When MgHg2S3 in Pmn21 is calculated with LDA, the atomic volume is 24 Å^3/atom.
When monoclinic Sn3Ge5 in Pm (+0.5% (001) biaxial strain) is calculated with GFN1-xTB (tight binding), the total energy per atom referenced to zero strain is 0.352 meV per atom and the average in-plane stress (tensile positive) is 0.411 GPa.